{"formula": "LaPdAuAg", "sg": "R3m", "case": "(11-20) surface, 9.2 Å film", "xc": "PBEsol", "E_surf [J m-2]": 1.1}
{"formula": "PdBaS₂(110) surface", "sg": "Cmcm, No. 63", "case": "5.7 Å thin film", "xc": "AM05", "E_surf [J m-2]": 0.4}
{"formula": "CoTa(101̄0) surface", "sg": "P6₃/mmc, No. 194", "case": "12.9 Å thin film", "xc": "HSE06", "remark": "doubtful: it includes the strain energy of another functional's geometry", "E_surf [J m-2]": 3.0}
{"formula": "Ni₄ScAs₂(001) surface", "sg": "P4₂/mnm, No. 136", "case": "7.4 Å thin film", "xc": "PBEsol", "E_surf [J m-2]": 1.8}
{"formula": "Zr3ZnIn2", "sg": "P4/mmm", "case": "(110) surface, 8.7 Å film", "xc": "OFR2", "remark": "doubtful: it includes the strain energy of another functional's geometry", "E_surf [J m-2]": 1.5}
{"formula": "ZnNi₂V(110) surface", "sg": "P4/mmm, No. 123", "case": "3.6 Å thin film", "xc": "mBEEF", "remark": "doubtful: it includes the strain energy of another functional's geometry", "E_surf [J m-2]": 2.2}
{"formula": "TaLi₂O₃(010) surface", "sg": "C2/m, No. 12", "case": "8.8 Å thin film", "xc": "HSE06", "E_surf [J m-2]": 1.8}
{"formula": "sodium monouranate(100) surface", "sg": "Pbam, No. 55", "case": "5.7 Å thin film", "xc": "PBEsol", "E_surf [J m-2]": 0.5}
{"formula": "ZrTiPt2Si2", "sg": "R3m", "case": "(11-20) surface, 8.4 Å film", "xc": "BEEF-vdW", "remark": "doubtful: it includes the strain energy of another functional's geometry", "E_surf [J m-2]": 2.0}
{"formula": "MgSr₄Ba₅(101) surface", "sg": "P4/mmm, No. 123", "case": "12.9 Å thin film", "xc": "r2SCAN", "E_surf [J m-2]": 0.4}
{"formula": "Sn₂TaTi₃(101̄0) surface", "sg": "P3̄m1, No. 164", "case": "12.1 Å thin film", "xc": "r2SCAN+SOC", "remark": "doubtful: it includes the strain energy of another functional's geometry", "E_surf [J m-2]": 1.8}
{"formula": "Ti₂HfO(100) surface", "sg": "Cmmm, No. 65", "case": "6.9 Å thin film", "xc": "SevenNet-l3i5 (machine-learned potential)", "E_surf [J m-2]": 0.9}